DFT results

hybrid DFT (HSE06) predicts that NH₅FeP₃O₁₀ (C2/c) has a computed least direct gap of 4.20 eV. hybrid DFT (HSE06) predicts that Ra₂SrTeO₆ (Fm-3m) has a computed least direct gap of 4.97 eV, a computed band gap with spin-orbit coupling of 4.97 eV and a computed least direct gap with spin-orbit coupling of 4.97 eV. hybrid DFT (HSE06) gives Zn₃Cr₄(PO₄)₆ (P-1) a computed least direct gap of 4.41 eV. r2SCAN+U predicts that FeTaMoO₆ (P4₂nm) has a computed least direct gap of 0.94 eV and a computed band gap with spin-orbit coupling of 0.92 eV. hybrid DFT (HSE06) gives PrNdH2I4 (P-6m2) (remark: 4f levels left out) a computed least direct gap of 3.89 eV, a computed band gap with spin-orbit coupling of 3.49 eV and a computed least direct gap with spin-orbit coupling of 3.76 eV. hybrid DFT (HSE06) gives CaSe₄Br₆ (P-1) a computed least direct gap of 2.46 eV and a computed band gap with spin-orbit coupling of 2.27 eV. hybrid DFT (HSE06) gives RbPdInCl₆ (P312) a computed least direct gap of 2.79 eV. hybrid DFT (HSE06) gives Ba₂UVO₆ (R-3m) a computed least direct gap of 2.81 eV. r2SCAN+rVV10 predicts that Tl₅Nb₂S₄Cl₉ (Immm) has a computed least direct gap of 1.66 eV and a computed band gap with spin-orbit coupling of 1.65 eV. hybrid DFT (HSE06) predicts that Tl6Br3ClF2 (C2/m) has a computed least direct gap of 2.60 eV, a computed band gap with spin-orbit coupling of 2.20 eV and a computed least direct gap with spin-orbit coupling of 2.37 eV. hybrid DFT (HSE06) predicts that BaSi2O5 (Pnma) has a computed least direct gap of 6.63 eV and a computed band gap with spin-orbit coupling of 6.58 eV. hybrid DFT (HSE06) predicts that CsLiPaTe₃ (P2₁/m) has a computed least direct gap of 2.17 eV. DFT (r2SCAN) gives RbV₂SbO₈ (C2/m) a computed least direct gap of 3.45 eV and a computed band gap with spin-orbit coupling of 3.19 eV. hybrid DFT (HSE06) gives nitratine (NaNO3) (R-3c) a computed least direct gap of 5.45 eV and a computed band gap with spin-orbit coupling of 5.16 eV. hybrid DFT (HSE06) gives SrCaMnTiO₆ (P2₁) a computed least direct gap of 2.91 eV. hybrid DFT (HSE06) predicts that TlLaW2O8 (C2/m) has a computed least direct gap of 4.07 eV, a computed band gap with spin-orbit coupling of 3.96 eV and a computed least direct gap with spin-orbit coupling of 4.00 eV. hybrid DFT (HSE06) predicts that RbTlSnCl₄ (I4mm) has a computed least direct gap of 1.99 eV, a computed band gap with spin-orbit coupling of 1.78 eV and a computed least direct gap with spin-orbit coupling of 1.78 eV. GW (G0W0 from r2SCAN) predicts that K₃DyV₂O₈ (P-3m1) (remark: 4f levels left out) has a computed least direct gap of 6.15 eV, a quasiparticle weight at valence top of 0.75 and a quasiparticle weight at conduction bottom of 0.77. hybrid DFT (HSE06) gives C₉H₃Cl₃N₄O₅ (P2₁) a computed least direct gap of 3.75 eV and a computed band gap with spin-orbit coupling of 3.69 eV. hybrid DFT (HSE06) gives Rb₃Nd₂SmO₆ (C2/m) (remark: 4f levels left out) a computed least direct gap of 4.93 eV. DFT (r2SCAN) predicts that Na₂LaSmS₄ (P2/m) (remark: 4f levels left out) has a computed least direct gap of 2.78 eV. hybrid DFT (HSE06) predicts that MgNb₂Co₃Sb₃ (Cc) has a computed least direct gap of 1.49 eV, a computed band gap with spin-orbit coupling of 1.47 eV and a computed least direct gap with spin-orbit coupling of 1.49 eV. hybrid DFT (HSE06) predicts that NaGaTe₂ (I4/mcm) has a computed least direct gap of 1.04 eV, a computed band gap with spin-orbit coupling of 0.76 eV and a computed least direct gap with spin-orbit coupling of 1.05 eV. hybrid DFT (HSE06) gives Sr₂FeSbO₆ (P-1) a computed least direct gap of 3.56 eV and a computed band gap with spin-orbit coupling of 3.48 eV.